First-principles data

| Formula | Space group | Case | Method | Result |
|---|---|---|---|---|
| Sr3AuIn3Ge2 | P31m | neutral In-on-Ge antisite, 27-atom cell | r2SCAN meta-GGA | N(E) within ~0.4 eV of E_F 0.289 states/eV per atom |
| monoclinic Ti2NbRu6Al3 | C2/m | neutral vacant Al site (Va_{Al}) (site 2 of 2), 24-atom host supercell, chemical potentials taken from the elemental phases | PET-MAD-S 1.6 (machine-learned potential) | formation energy E_f 5.13 eV |
| tetragonal LaIr2SnSb(100) surface | P4/nmm | film 8.8 angstroms in thickness | HISS+SOC | electron work function 4.09 eV |
| tetragonal ordered Ge0.25Si0.75(110) surface | I-42d | H-passivated thin film, t = 3.9 Å | HSEsol+SOC | theoretical smallest direct gap 2.808 eV |
| rhombohedral Hf3Zr2CN4 | R3m | neutral vacant N site (Va_{N}) (site 2 of 4), simulation box of 30 atoms | SOGGA | N(E) within ~0.4 eV of E_F 0.291 states/eV per atom |
| VW5Mo6 | Immm | (001) surface, 6.6 Å film | HSE06 hybrid DFT | N(E) within ~0.2 eV of E_F 0.681 states/eV per atom |
| ZrPd5Ag2 | I4/mmm | (100) surface, 10.1 Å film | HSE12 | theoretical bandgap 0.00 eV |
| monoclinic CaMg5AlIn | C2/c | - | r2SCAN meta-GGA | highest Γ-point phonon frequency of the simulation cell 285.9 cm⁻¹ |
| monoclinic SnPtS2Se2 | C2/m | - | HSE06+D3 | theoretical bandgap 1.40 eV |
| Au4In4Sn3Bi | Pm | - | PET-MAD-S 1.6 (machine-learned potential) | V/N 24.9 Å3/atom |
| GaAl4P2As3 | Cm | - | HSE06 hybrid DFT | theoretical largest spacing between adjacent energy levels near the Fermi level 2.132 eV; theoretical energy gap between occupied and unoccupied states 2.132 eV |
| monoclinic AgGaOS(001) surface | P2_1/c | film 11.6 angstroms in thickness | r2SCAN meta-GGA | ionisation energy 6.30 eV |